Calculated properties

MoSCl3 [P-1] was studied in mTASK, where its largest spin moment on one atom equals 0.990 μB.
lanthanum copper phosphide (LaCu2P2) [I4/mmm] was studied in DFT-LDA, where its density of states within about 0.2 eV of the Fermi level equals 0.310 states/eV per atom.
Within sX-LDA, the (100) surface of SrCaTe4 [P4/nbm] (3.4 Å film) is found to have an ionization energy of 5.11 eV.
Sb incorporated on the Bi sublattice (SbBi) in a sheet of MgZnBi intermetallic (on 1 of 8 sublattice sites) was studied in DFT (PBEsol), where its density of states within about 0.4 eV of the Fermi level equals 0.231 states/eV per atom.
TaMo5Ir6 intermetallic [Pmm2] was studied in vdW-DF2 (remark: doubtful: it includes the strain energy of another functional's geometry), where its energy of mixing from MoIr and TaIr in the Pmma structure equals -7.814 meV/atom.
Within HISS+SOC, the (11-20) surface of ScAgTe2 [P-3m1] (10.4 Å film) is found to have an electron affinity of 4.09 eV.
Within r2SCAN meta-GGA, In substituting for Nb in GdNbO4 [C2/c] (1 in 4) is found to have a net spin moment of the cell of 26 μB and a largest spin moment on one atom of 6.746 μB.
Within HISS, NbSiC2(100) surface [Pmn21] (6.3-Å-thick slab) is found to have a calculated smallest direct gap of 0.803 eV.